Computed values

We ran RPBE on Ag on Ni's site in NiSi in Pnma (remark: not checked against measurements) and found that its ΔE_f relative to the most stable Ag site (Ni-rich limit set by E_f = 0 for a native defect) is 1.84 eV, its ΔE_f relative to the most stable Ag site (Si-rich limit set by E_f = 0 for a native defect) is 0.00 eV and its E_f − E_f,min for Ag sites at mid-range chemical potentials is 0.00 eV.
We ran r2SCAN on Ag on Al's site in CuAl2 in I4/mcm (remark: not checked against measurements) and found that its ΔE_f relative to the most stable Ag site (Cu-rich limit set by E_f = 0 for a native defect) is 0.00 eV, its ΔE_f relative to the most stable Ag site (Al-rich limit set by E_f = 0 for a native defect) is 0.49 eV and its E_f − E_f,min for Ag sites at mid-range chemical potentials is 0.00 eV.
When a substitutional Ag impurity at the Co site in cobalt disilicide in Fm-3m is calculated with RPBE (remark: not checked against measurements), the ΔE_f relative to the most stable Ag site (Co-rich limit set by E_f = 0 for a native defect) is 0.01 eV, the ΔE_f relative to the most stable Ag site (Si-rich limit set by E_f = 0 for a native defect) is 0.00 eV and the E_f − E_f,min for Ag sites at mid-range chemical potentials is 0.00 eV.
We ran PBEsol on a substitutional Ag impurity at the Ti site in titanium disilicide in Fddd (a < b < c) (remark: not checked against measurements) and found that its ΔE_f relative to the most stable Ag site (Ti-rich limit set by E_f = 0 for a native defect) is 1.98 eV, its ΔE_f relative to the most stable Ag site (Si-rich limit set by E_f = 0 for a native defect) is 0.00 eV and its E_f − E_f,min for Ag sites at mid-range chemical potentials is 0.00 eV.